{"compound": "K5EuTaP4", "space_group": "Cc", "method": "r2SCAN+rVV10 shifted to the HSE06 gap", "theoretical absorption threshold measured from the band-gap energy [eV]": 0.09, "optical absorption edge at 10 μm⁻¹ (direct transitions only) [eV]": 1.93, "direct absorption coefficient at 589 nm [per μm]": 6.6, "η_max of an ideal 0.5 μm thick solar cell (direct transitions only) [%]": 24.5}
{"compound": "Rb3SmSc2Te6", "space_group": "C2/m", "method": "r2SCAN+rVV10 shifted to the HSE06 gap", "remark": "4f levels left out", "theoretical absorption threshold measured from the band-gap energy [eV]": 0.73, "optical absorption edge at 10 μm⁻¹ (direct transitions only) [eV]": 2.55, "direct absorption coefficient at 589 nm [per μm]": 0.00, "η_max of an ideal 0.5 μm thick solar cell (direct transitions only) [%]": 8.8}
{"compound": "Ag2MgCr2O8", "space_group": "Amm2, orthorhombic", "method": "r2SCAN shifted to the HSE06 gap", "theoretical absorption threshold measured from the band-gap energy [eV]": 0.08, "optical absorption edge at 10 μm⁻¹ (direct transitions only) [eV]": 2.71, "direct absorption coefficient at 589 nm [per μm]": 0.00, "η_max of an ideal 0.5 μm thick solar cell (direct transitions only) [%]": 11.7}
{"compound": "BaAgAuSiTe4", "space_group": "C2, monoclinic", "method": "r2SCAN shifted to the HSE06 gap with spin–orbit coupling", "theoretical absorption threshold measured from the band-gap energy [eV]": 0.01, "optical absorption edge at 10 μm⁻¹ (direct transitions only) [eV]": 2.15, "direct absorption coefficient at 589 nm [per μm]": 8.9, "η_max of an ideal 0.5 μm thick solar cell (direct transitions only) [%]": 8.1}